First-principles data

Task: estimate the r²SCAN+U result for CsNpBr6 (P-31c).
Answer: calculated bandgap 1.00 eV

Q: What does r²SCAN+U give for Na2MnGeF6 (R3)?
A: The distance to the convex hull is 143 meV atom⁻¹ and the density is 3.51 g/cm^3.